| crystal | case | theory | remark | ¹¹⁵In NQCC (C_Q) [MHz] | EFG asymmetry parameter η |
|---|---|---|---|---|---|
| underdense amorphous InGaZnO4 of density 5.24 g/cm³ | In atom (bonded to 5 O; 3.29 Å from the defect) at an O vacancy holding one H (charge -1; as H on metal; the missing O was bonded to 1 In, 1 Ga and 1 Zn; nearest metals Ga at 1.8 Å, Zn at 2.1 Å, In at 2.3 Å, Zn at 2.9 Å and Zn at 3.2 Å) | r2SCAN meta-GGA | such values missed their lab check, which had only other elements; a learned potential made the glass; it may ionize in a larger cell; metals trap two of the electrons, and in HSE06 such forms are almost never as stable as charge +1; the sign means little, as η is near 1 | -180 | 1 |